{"formula": "(001)-oriented AuCuSeS3 surface", "sg": "#11", "case": "22.9 Å film", "xc": "DFT (r2SCAN)", "ionization potential [eV]": 5.22}
{"formula": "ordered In0.875Ga0.125Se", "case": "sheet", "xc": "DFT (LDA)", "remark": "doubtful", "ionization potential [eV]": 6.04}
{"formula": "SiBiTe3", "case": "sheet", "xc": "DFT (PBEsol)", "ionization potential [eV]": 5.29}
{"formula": "(100)-oriented NaCd2InS4 surface", "sg": "#121", "case": "9.0 Å film", "xc": "hybrid DFT (HSE06)", "ionization potential [eV]": 6.45}
{"formula": "(100)-oriented CdHg2SeTe2 surface", "sg": "#44", "case": "9.0 Å film", "xc": "DFT (LDA)", "ionization potential [eV]": 5.25}
{"formula": "(10-10)-oriented K2Mg2Si2O7 surface", "sg": "#162", "case": "4.4 Å film", "xc": "DFT (LDA)", "ionization potential [eV]": 4.15}
{"formula": "(11-20)-oriented BeCd2ZnS4 surface", "sg": "#160", "case": "3.8 Å film", "xc": "vdW-DF2", "ionization potential [eV]": 6.58}
{"formula": "(110)-oriented Cd2OSe surface", "sg": "#122", "case": "3.9 Å film", "xc": "DFT (LDA)", "ionization potential [eV]": 6.01}
{"formula": "(110)-oriented triclinic copper(II) tungstate surface", "sg": "#2", "case": "10.3 Å film", "xc": "DFT (PBEsol)", "remark": "not the ground state", "ionization potential [eV]": 6.50}
{"formula": "(001)-oriented ZrSi2O6 surface", "sg": "#15", "case": "5.1 Å film", "xc": "r2SCAN+rVV10", "ionization potential [eV]": 7.44}
{"formula": "(010)-oriented CdZn3S3Te surface", "sg": "#8", "case": "5.9 Å film", "xc": "DFT (r2SCAN)", "ionization potential [eV]": 5.94}
{"formula": "IrAsTe", "sg": "Pca21", "case": "(010) surface, 18.5 Å film", "xc": "HISS+SOC", "ionization potential [eV]": 5.55}
{"formula": "(100)-oriented ordered In0.8Ga0.2As surface", "sg": "#82", "case": "19.0 Å film", "xc": "DFT (r2SCAN)", "ionization potential [eV]": 4.78}
{"formula": "(11-20)-oriented ordered In0.5Al0.5As surface", "sg": "#156", "case": "16.6 Å film", "xc": "HLE16", "ionization potential [eV]": 6.19}
{"formula": "yttrium fluoroselenide (YSeF)", "sg": "#194", "case": "(11-20) facet, 9.9 Å film", "xc": "HISS", "ionization potential [eV]": 7.44}
{"formula": "USeO5", "sg": "#11", "case": "sheet, 2 layers", "xc": "rVV10", "ionization potential [eV]": 7.20}
{"formula": "(11-20)-oriented CdZn4Se2Te3 surface", "sg": "#160", "case": "8.4 Å film", "xc": "HISS", "ionization potential [eV]": 6.20}
{"formula": "(010)-oriented Ag2CdGeSe3Te surface", "sg": "#8", "case": "12.6 Å film", "xc": "DFT (PBEsol)", "ionization potential [eV]": 5.53}
{"formula": "FeBi2F8", "sg": "C2/m", "case": "(010) surface, 7.3 Å film", "xc": "hybrid DFT (HSE06)", "ionization potential [eV]": 5.88}
{"formula": "(110)-oriented RbTlS surface", "sg": "#12", "case": "4.2 Å film", "xc": "HISS", "ionization potential [eV]": 4.56}
{"formula": "AcPtI", "case": "Br substituting for I in a sheet, 12.5% Br", "xc": "HSE12", "ionization potential [eV]": 4.99}
{"formula": "(001)-oriented CeTeCl surface", "sg": "#129", "case": "8.1 Å film", "xc": "HISS", "ionization potential [eV]": 6.66}
{"formula": "Li2TlAsS4", "sg": "I-42m", "case": "(100) surface, 6.6 Å film", "xc": "r2SCAN+SOC", "ionization potential [eV]": 6.19}
{"formula": "(100)-oriented MgGaAs surface", "sg": "#5", "case": "11.1 Å film", "xc": "DFT (r2SCAN)", "ionization potential [eV]": 4.40}